Q: What does PET-OMat-S+D3(BJ) (machine-learned potential) give for monoclinic GaSb₃Se₂Te₄ in Pm, monoclinic?
A: The lowest q = 0 optical phonon frequency ν_opt (minus sign if imaginary) is 40.99 cm^-1.

Q: What does GFN1-xTB (tight binding) give for trigonal ordered AlAs₀.₅P₀.₅ in P3m1, trigonal (+3% biaxial strain in (101̄0), no Poisson relaxation)?
A: The lowest q = 0 optical phonon frequency ν_opt (minus sign if imaginary) is 73.64 cm^-1.

Q: What does r2SCAN+D3(BJ)-ATM give for Cs2SiF6 in Fm-3m?
A: The lowest q = 0 optical phonon frequency ν_opt (minus sign if imaginary) is 68.57 cm^-1, the average high-frequency dielectric constant is 1.984, the static refractive index n(0) averaged over directions is 1.409 and the birefringence (n_e − n_o) is 0.000.
Experimentally, it has a refractive index of 1.391 (cubic, at 589 nm).

Task: estimate the LDA result for tetragonal ordered Zn₀.₅Cd₀.₅O in P4/mmm, tetragonal ((100) plane strained biaxially by +1.2%).
Answer: lowest q = 0 optical phonon frequency ν_opt (minus sign if imaginary) -89.98 cm^-1

Task: estimate the Stillinger-Weber (force field) result for Hg5S3Te2 in I-4m2.
Answer: lowest q = 0 optical phonon frequency ν_opt (minus sign if imaginary) 34.64 cm^-1

Q: What does PET-OMat-S (machine-learned potential) give for Mg2PdAg in P4/mmm (+1.2% biaxial strain in the (110) plane)?
A: The lowest q = 0 optical phonon frequency ν_opt (minus sign if imaginary) is 86.14 cm^-1.

Task: estimate the LDA result for 3R-MoS2 in R3m (+2.25% shear strain between [0001] and [11-20]).
Answer: lowest q = 0 optical phonon frequency ν_opt (minus sign if imaginary) 291.0 cm^-1

Task: estimate the PBE result for hcp ruthenium in P6₃/mmc, hexagonal.
Answer: lowest q = 0 optical phonon frequency ν_opt (minus sign if imaginary) 187.2 cm^-1

Q: What does SevenNet-0 (machine-learned potential) give for tetragonal Ag₂TaNbO₆ in P4/mmm, tetragonal (using the K₂TaNbO₆ cell parameters)?
A: The lowest q = 0 optical phonon frequency ν_opt (minus sign if imaginary) is -184.6 cm^-1.

Task: estimate the GFN1-xTB (tight binding) result for GeCSi10 in Cm (+3.38% shear strain between [010] and [001]).
Answer: lowest q = 0 optical phonon frequency ν_opt (minus sign if imaginary) 38.15 cm^-1

Task: estimate the PBEsol result for cubic strontium hexaboride (SrB₆) in Pm3̄m, cubic.
Answer: lowest q = 0 optical phonon frequency ν_opt (minus sign if imaginary) 162.2 cm^-1

Q: What does PBEsol give for MoAl in Cmmm (+1.5% uniaxial strain along [100])?
A: The lowest q = 0 optical phonon frequency ν_opt (minus sign if imaginary) is 90.92 cm^-1.

Q: What does SevenNet-0 (machine-learned potential) give for rhombohedral Hf₈C₅ in R3̄m, rhombohedral?
A: The lowest q = 0 optical phonon frequency ν_opt (minus sign if imaginary) is 108.9 cm^-1.

Task: estimate the PBE result for tetragonal LaZnPO in P4/nmm, tetragonal ((100) plane strained biaxially by -0.5%).
Answer: lowest q = 0 optical phonon frequency ν_opt (minus sign if imaginary) 61.10 cm^-1

Q: What does PET-OMAD-S (machine-learned potential) give for tetragonal TaVS₅ in I4mm, tetragonal?
A: The lowest q = 0 optical phonon frequency ν_opt (minus sign if imaginary) is -44.22 cm^-1.

Q: What does PBE give for rhombohedral bismuth arsenide (BiAs) in R3m, rhombohedral?
A: The lowest q = 0 optical phonon frequency ν_opt (minus sign if imaginary) is 107.4 cm^-1.

Q: What does PBEsol give for cubic titanium orthosilicate (TiSiO₄) in F4̄3m, cubic (input structure in space group I4̄)?
A: The lowest q = 0 optical phonon frequency ν_opt (minus sign if imaginary) is 17.73 cm^-1, the average high-frequency dielectric constant is 2.597, the static refractive index n(0) averaged over directions is 1.612 and the birefringence (n_e − n_o) is 0.000.

Task: estimate the PBE result for trigonal Sn₂CdSeTe₂ in P3m1, trigonal (using the Sn₂GeSeTe₂ cell parameters).
Answer: lowest q = 0 optical phonon frequency ν_opt (minus sign if imaginary) 42.48 cm^-1

Task: estimate the EAM (force field) result for hexagonal AgNiAl₂ in P6̄m2, hexagonal (remark: doubtful: it relaxed to a cell whose proportions differ from the given one's by over 8%).
Answer: lowest q = 0 optical phonon frequency ν_opt (minus sign if imaginary) 55.68 cm^-1

Task: estimate the r2SCAN result for hcp rhodium metal in P6₃/mmc, hexagonal.
Answer: lowest q = 0 optical phonon frequency ν_opt (minus sign if imaginary) 151.4 cm^-1

Task: estimate the SevenNet-0 (machine-learned potential) result for trigonal Sr₃Hf₂TiO₉ in P3̄m1, trigonal.
Answer: lowest q = 0 optical phonon frequency ν_opt (minus sign if imaginary) -96.13 cm^-1

Task: estimate the SevenNet-0 (machine-learned potential) result for Co3Pd4Sn4 in P3m1.
Answer: lowest q = 0 optical phonon frequency ν_opt (minus sign if imaginary) 28.90 cm^-1

Task: estimate the r2SCAN result for TiO2 in P42/nmc (on the lattice of HfO2).
Answer: lowest q = 0 optical phonon frequency ν_opt (minus sign if imaginary) -139.5 cm^-1, average high-frequency dielectric constant 7.732, static refractive index n(0) averaged over directions 2.781 and birefringence (n_e − n_o) -0.567
When unstrained TiO2 (phase not stated) is measured, the refractive index is 2.9 (at 488 nm, 298 K). When unstrained TiO2 (rutile, P42/mnm) is measured, the electronic permittivity is 7 and the size of the birefringence is 0.287 (mean value).

Q: What does PET-MAD-S 1.6 (machine-learned potential) give for an ultrathin sheet of RuOCl₂ (+2% equibiaxial in-plane strain)?
A: The lowest q = 0 optical phonon frequency ν_opt (minus sign if imaginary) is 133.6 cm^-1.